DFT results

Task: estimate the r²SCAN result for YCo3B2 (P6/mmm).
Answer: lowest zone-center optical phonon frequency (negative if imaginary) 169.8 cm^-1

Q: What does GGA-PBEsol give for orthorhombic RbNbSe3 (#36) (+1% biaxial strain in the (001) plane)?
A: The lowest zone-center optical phonon frequency (negative if imaginary) is -28.37 cm^-1.